When Cd-substituted InSb (F-43m, 6.25% Cd occupancy on the In site, 9.0×10²⁰ cm⁻³) (neutral dopant superlattice, r2SCAN+rVV10 cell parameters of the undoped host) is calculated with r²SCAN (remark: not checked against measurements), the change from spin-orbit coupling in the Fermi level's depth in the band (undoped host with as many holes in rigid bands) is 0.196 eV.

When SiGe:Mg (F-43m, [Mg] = 1.5×10²¹ cm⁻³, 6.25% of the Ge sublattice) (ordered-alloy model, periodic arrangement of neutral dopant atoms, cell size and shape as in the undoped r2SCAN bulk) is calculated with r²SCAN (remark: not checked against measurements), the change from spin-orbit coupling in the Fermi level's depth in the band (undoped host with as many holes in rigid bands) is 0.057 eV.

When Zn-doped InAlP2 (P-4m2, 1.4×10²¹ cm⁻³, 12.5% of In sites substituted) (ordered-alloy model, periodic arrangement of neutral dopant atoms, cell size and shape as in the undoped r2SCAN bulk) is calculated with r²SCAN (remark: not checked against measurements), the change from spin-orbit coupling in the Fermi level's depth in the band (undoped host with as many holes in rigid bands) is 0.026 eV.

We ran r²SCAN on Ge-substituted AlSb (F-43m, 1.56% Ge occupancy on the Sb site, 2.7×10²⁰ cm⁻³) (neutral dopant superlattice, r2SCAN+rVV10 cell parameters of the undoped host) (remark: not checked against measurements) and found that its change from spin-orbit coupling in the Fermi level's depth in the band (undoped host with as many holes in rigid bands) is 0.101 eV.

We ran r²SCAN on r²SCAN+rVV10 geometries on 2H-MoSe2 (P63/mmc) with 6.25% of the Se atoms replaced by Cl (2.0×10²¹ cm⁻³) (bulk layered crystal, periodic neutral dopants, undoped r2SCAN+rVV10 lattice, site symmetry 3m) (remark: not checked against measurements; another form is close in energy, and other methods may prefer it) and found that its change from spin-orbit coupling in the Fermi level's depth in the band (undoped host with as many electrons in rigid bands) is -0.002 eV.

When ZnTe:Li (F-43m, [Li] = 1.1×10²¹ cm⁻³, 6.25% of the Zn sublattice) (neutral dopant superlattice, r2SCAN+rVV10 cell parameters of the undoped host) is calculated with r²SCAN (remark: not checked against measurements), the change from spin-orbit coupling in the Fermi level's depth in the band (undoped host with as many holes in rigid bands) is 0.173 eV.

We ran r²SCAN on heavily phosphorus-doped ZnO (P63mc, 6.25% of the zinc replaced, 2.6×10²¹ dopant atoms/cm³) (periodic array of neutral dopants, at the undoped r2SCAN lattice, site symmetry m) (remark: not checked against measurements) and found that its change from spin-orbit coupling in the Fermi level's depth in the band (undoped host with as many electrons in rigid bands) is 0.000 eV.